We ran r2SCAN+rVV10 on Cu2AgP2 in R-3m and found that its net magnetization is 0.0 μB per atom.

We ran r2SCAN on Mg1 Se3 Zn2 in Cc, monoclinic and found that its net magnetization is 0.0 μB per atom.

When Ni2 Sn2 V1 in P21/c, monoclinic is calculated with r2SCAN, the net magnetization is 0.0 μB per atom.

We ran r2SCAN on YThFe4B4 in P4/mmm (remark: the magnetic order is undecided) and found that its net magnetization is 0.0 μB per atom.

We ran r2SCAN+rVV10 on Bi4 Ca1 Fr4 Ra1 Sr2 in Pmn21, orthorhombic and found that its net magnetization is 0.0 μB per atom.

When La3Co2C3 in I4/mmm is calculated with r2SCAN, the net magnetization is 0.0 μB per atom.

We ran r2SCAN on Nb1 P1 S1 in Immm, orthorhombic and found that its net magnetization is 0.0 μB per atom.

When Ag1 F2 Mo1 O4 P1 in P-1, triclinic is calculated with r2SCAN+U, the net magnetization is 0.0 μB per atom.

When Ga1 Sn1 V2 in F-43m, cubic is calculated with r2SCAN, the net magnetization is 0.3 μB per atom.

We ran PBEsol on Ag1 C5 Co2 Ti5 in Pmma, orthorhombic (remark: the magnetic order is undecided) and found that its net magnetization is 0.2 μB per atom.

When B2 Fe5 S1 in I4/mcm, tetragonal is calculated with r2SCAN, the net magnetization is 1.5 μB per atom.

When O6 Si1 Ti2 in P42/mnm, tetragonal is calculated with r2SCAN, the net magnetization is 0.0 μB per atom.

We ran r2SCAN on Ir1 Si1 V6 in Pm-3, cubic and found that its net magnetization is 0.0 μB per atom.

When Al1 Au1 Ga1 in R-3m, rhombohedral is calculated with r2SCAN, the net magnetization is 0.0 μB per atom.

We ran r2SCAN on Li2NiN in P-3m1 and found that its net magnetization is 0.0 μB per atom.

We ran r2SCAN on Ca7 Co4 La1 N8 Ni4 in Pmm2, orthorhombic and found that its net magnetization is 0.1 μB per atom.

When Ga6Se in Pbcm is calculated with r2SCAN, the net magnetization is 0.0 μB per atom.

When CoH (cobalt monohydride) in P63/mmc, hexagonal is calculated with r2SCAN, the net magnetization is 0.8 μB per atom.

When CO2 (carbon dioxide) in R-3m, rhombohedral is calculated with r2SCAN+rVV10, the net magnetization is 0.0 μB per atom.

When K2 Na1 O3 Sc1 in Cmme, orthorhombic is calculated with r2SCAN, the net magnetization is 0.0 μB per atom.

When Cu2Mo2S5 in P-3 is calculated with r2SCAN+rVV10, the net magnetization is 0.0 μB per atom.

We ran r2SCAN on Hf1 N6 Si2 Ta2 in R-3m, rhombohedral and found that its net magnetization is 0.0 μB per atom.

We ran HSE06+D3 on N2 O7 Si1 in R-3m, rhombohedral and found that its net magnetization is 0.0 μB per atom.

We ran r2SCANh on O5 Sr1 Te1 Zn1 in C2/c, monoclinic and found that its net magnetization is 0.0 μB per atom.